compound & space group & system & functional & IP [eV] \\
\hline
(010)-oriented InGaS₂ surface & C2/c, No. 15 & 11.9 Å film & r²SCAN & 5.84 \\
CsHSe & P21/m & (100) surface, 9.5 Å film & r2SCAN+SOC & 4.26 \\
(001)-oriented YWN₃ surface & C2/c, No. 15 & 11.6 Å film & PBEsol & 5.66 \\
(010)-oriented Ag₂TlAsS₄ surface & I222, No. 23 & 10.2 Å film & PBEsol & 5.24 \\
NbS₂H & R3m, No. 160 & 2D slab, 1 layer & r2SCAN+D3(BJ) & 6.94 \\
(112̄0)-oriented Mg₂Cd₃SSe₄ surface & R3m, No. 160 & 8.4 Å film & TASK & 6.22 \\
(100)-oriented PbSbO₂I surface & Cmcm, No. 63 & 5.7 Å film & HSE06 & 6.81 \\
(010)-oriented MgSbSe₂I surface & C2/m, No. 12 & 4.0 Å film & PBEsol & 6.00 \\